PET-OMat-S (machine-learned potential) run on ZnNiCaP₂ (space group I4̄m2) finished: lowest optical phonon at the zone centre (negative if imaginary) = 28.61 cm⁻¹
LDA run on GaInSSe (space group P6₃mc) finished: lowest optical phonon at the zone centre (negative if imaginary) = 19.96 cm⁻¹
PBE run on NiCoB₂ (space group Amm2) finished: lowest optical phonon at the zone centre (negative if imaginary) = 230.7 cm⁻¹
PBEsol run on AlTiN₂ (space group P3m1) finished: lowest optical phonon at the zone centre (negative if imaginary) = 188.9 cm⁻¹
PBEsol run on NbTaP₄ (space group Cm) finished: lowest optical phonon at the zone centre (negative if imaginary) = 157.4 cm⁻¹
MACE-MPA-0 (machine-learned potential) run on CaMgO4 (space group P21/c) finished: lowest optical phonon at the zone centre (negative if imaginary) = 120.3 cm⁻¹
PET-OMat-S+D3(BJ) (machine-learned potential) run on InScSe₃ (space group P3m1) finished: lowest optical phonon at the zone centre (negative if imaginary) = 28.06 cm⁻¹
PBE run on TiHf₂CN₂ (space group P3̄m1) finished: lowest optical phonon at the zone centre (negative if imaginary) = 113.8 cm⁻¹
PET-OMat-S (machine-learned potential) run on TiHfGeSi₃ (space group C2) finished: lowest optical phonon at the zone centre (negative if imaginary) = 118.7 cm⁻¹
PET-OMat-S (machine-learned potential) run on Ta₂AsP (space group Imm2) finished: lowest optical phonon at the zone centre (negative if imaginary) = 127.4 cm⁻¹
PET-OMat-S (machine-learned potential) run on MnCoLuSi₂ (space group I4̄m2) finished: lowest optical phonon at the zone centre (negative if imaginary) = 127.3 cm⁻¹
MACE-MPA-0+D3(BJ) (machine-learned potential) run on Sn₅MgO₆ (space group Pmm2) finished: lowest optical phonon at the zone centre (negative if imaginary) = 48.61 cm⁻¹
LDA run on SnZnAs₂ (space group P3m1) finished: lowest optical phonon at the zone centre (negative if imaginary) = 41.21 cm⁻¹
SevenNet-0 (machine-learned potential) run on PbCa₂F₆ (space group P3̄m1) finished: lowest optical phonon at the zone centre (negative if imaginary) = 67.35 cm⁻¹
PBE run on Ga₂In₃P₅ (space group I4̄m2) finished: lowest optical phonon at the zone centre (negative if imaginary) = 50.66 cm⁻¹
PBE run on InSc₂Y₂N₅ (space group I4/mmm) finished: lowest optical phonon at the zone centre (negative if imaginary) = 95.71 cm⁻¹
PBEsol run on Ni₂Pd₃PtSi₃ (space group Amm2) finished: lowest optical phonon at the zone centre (negative if imaginary) = 83.07 cm⁻¹
PBE run on AgCoV (space group Imm2) (remark: doubtful) finished: lowest optical phonon at the zone centre (negative if imaginary) = 135.0 cm⁻¹
PBEsol run on Ru₅Nb₄Ta (space group C2/m) finished: lowest optical phonon at the zone centre (negative if imaginary) = 63.12 cm⁻¹
PET-OMAD-S (machine-learned potential) run on MoTiN₂ (space group P6̄m2) finished: lowest optical phonon at the zone centre (negative if imaginary) = 229.5 cm⁻¹
PET-OMat-S (machine-learned potential) run on InBP2 (space group R3m) finished: lowest optical phonon at the zone centre (negative if imaginary) = 104.2 cm⁻¹
PET-MAD-S 1.6+D3(BJ) (machine-learned potential) run on BiSbN₂F₂ (space group C2/c) finished: lowest optical phonon at the zone centre (negative if imaginary) = 93.80 cm⁻¹
CHGNet 0.3.0 (machine-learned potential) run on IrWO₄ (space group Cmmm) (remark: doubtful: it relaxed to a cell whose proportions differ from the given one's by over 8%) finished: lowest optical phonon at the zone centre (negative if imaginary) = -96.08 cm⁻¹
PBEsol run on BiSi2NbO8 (space group I-4m2) finished: lowest optical phonon at the zone centre (negative if imaginary) = 88.35 cm⁻¹